Computed values

Compound, Symmetry, Case, Method, a-axis lattice constant [angstrom], Unit cell dimension c [angstrom], Calculated density [g/cm^3], Mean nearest-neighbor separation [angstrom], Minimum distance from Ag to its nearest neighbors [angstrom], Longest Ag bond length in the first coordination shell [angstrom]
AgCu2Sb, #156, [11-20] axis strained uniaxially by +1.5%, GGA-PBE, 4.346, 12.82, 8.391, 2.627, 2.549, 3.263